DFT results

At the r²SCAN+rVV10 level, the band of the antisymmetric C-H stretch of CH3 bonded to N (the higher in wavenumber of 2 such; 6 modes per cell) at the reacting site after the step La-O-H* + Hf(NMe2)4 → La-O-Hf(NMe2)3* + HNMe2 (earlier: LaCp3 binds at O-H and loses Cp as CpH, then H2O replaces the grafted group's Cp with OH, releasing CpH (twice)) on (101)-oriented alpha-cristobalite SiO2 with 4.9 Q3 Si-OH surface sites per nm² (cell area 1.6 nm²) (remark: such values missed their lab check in r2SCAN+rVV10; other bonds also changed, which the equation doesn't show; the product may have lower forms) shows a ν̃_harm of the band's lowest-wavenumber component of 3001 cm^-1, a position of the band's highest-lying mode in the harmonic approximation of 3088 cm^-1, a harmonic vibrational frequency for an electric field normal to the surface of 3039 cm^-1 and an ω_harm (E ∥ surface) of 3034 cm^-1.
At the r²SCAN+rVV10 level, a neutral Te atom on Si's site in H-covered Si(001)-2×1, strained by +3.0% in its plane (2.51 nm² cell) (remark: this method missed its lab check) shows a ΔE(9→top), negative when favorable of 0.68 eV, an E_seg, 9th → 2nd layer (negative if favorable) of -0.35 eV, an E(layer 3, between dimer rows) − E(layer 9) of -0.08 eV, a ΔE(9→3) under a dimer row, negative when favorable of 0.00 eV, a segregation energy to the 4th atomic layer from the 9th, between the dimer rows (negative = energetically favored) of -0.01 eV and a segregation energy from layer 9 to layer 4 (beneath a dimer row), negative if favorable of 0.06 eV.
At the RPBE on r²SCAN geometries level, Si at an Zr site in a-ZrB2 (mean value over the sites sampled) (remark: not checked against measurements; a learned potential made the glass; some hops differ from the host atom's; only 2 sites gave a value; sites were chosen for an easy hop of the host's atom) shows a relative activation energy for vacancy hopping vs Zr (barrier difference less binding) of -0.77 eV.
At the transition-state theory on r²SCAN+rVV10 level, a single Hf atom adsorbed on Mo(211) (remark: this method missed its lab check on barriers; the slab's magnetism may be an artefact) shows a hop frequency per pathway in the second easiest direction at 25 °C of 4.7e-33 s⁻¹, a hop frequency per pathway in the second easiest direction at 100 °C of 4.8e-24 s⁻¹, a hop frequency per pathway in the second easiest direction at 250 °C of 8.9e-14 s⁻¹ and a hop frequency per pathway in the second easiest direction at 400 °C of 4.4e-08 s⁻¹.
According to B2GP-PLYP-D3(BJ)//ωB97X-D3(BJ), the ion-pair channel of gas-phase W(CO)5(py) under electron impact, e⁻ + W(CO)5(py) → W(CO)5⁻ + C5H5N•⁺ + e⁻ (py: pyridine) (remark: not checked against measurements) has a thermodynamic energy threshold E_thr at 0 K of 8.81 eV.
At the PBEsol on HSE06 geometries level, the (Al_Si–C_Si) defect complex in 4H-carborundum (4H polytype, charge 0, spin 1/2, on the quasi-cubic site of Si and the quasi-cubic site of Si, about C1 symmetry, nucleus: C with 4 C at 1.59 to 1.68 Å, part of the defect, 1.59 Å from the atom with the most spin) shows an isotropic ¹³C hyperfine coupling constant of -9.09 MHz, a dipolar ¹³C hyperfine coupling constant T (A∥ = a_iso + 2T) of 1.07 MHz and a N↑ − N↓ in the atom's Voronoi cell of 0.004 electrons.
According to r²SCAN, N-decorated O vacancy near the interface of amorphous Al2O3 on amorphous InGaZn4O7 (1.9 angstroms inside the Al2O3 (amorphous) from interface 1) (remark: one site in one model; one charge is only metastable; the glass itself may hold the carrier; includes a wider rearrangement of the stack; the same calculation in HSE06 missed its lab check) has a Fermi level above the amorphous InGaZn4O7 VBM at which charge states +5 and +4 have equal formation energy of -0.46 eV.
According to LAK + Landauer transport, Ta at the Σ17 (410) symmetric tilt grain boundary about [001] in fcc Cu (substitutional (Cu replaced), solute loading 1.26 atoms per nm²) (remark: the same calculation in r2SCAN missed its lab check on pure metals' clean boundaries; may not be converged) has a solute-induced increase in specific grain boundary resistance of 0.22 fΩ m², a resistance–area product (RA) of 0.353 fΩ m², an average probability of electron reflection of 28.6 % and a Landauer conductance per unit cross-sectional area of 0.8093 ×10¹⁵ S/m².